- AgCuAl [P21/m], (001) surface, 8.2 Å film: EAM (force field) surface energy per unit area 1.41 J/m²
- SrHgO2 [R-3m], Ag substituting for Hg, 1 in 7: hybrid DFT (HSE06) (remark: doubtful: it includes the strain energy of another functional's geometry) substitutional energy 1.79 eV
- Y2Sc2In3N7 [C2/m], neutral Y vacancy, 42-atom cell: DFT (PBEsol) (remark: doubtful: the moment doesn't fit the electron count, so bands are partly filled on this k-mesh) net spin magnetization integrated over the cell 1.747 μ_B, largest local spin magnetic moment μ$_{spin}$ 0.245 μ_B
- Al$_{5}$As$_{3}$GaP$_{3}$ [Pm], $\mathrm{V_{As}}$ (q = 0) defect (site 1 of 3), cell size N$_{atoms}$ = 24: DFT (r2SCAN) mean radial shift ⟨Δr⟩ of the defect's first neighbours (negative if inward) -0.164 Å, largest atomic shift in the host crystal 0.301 Å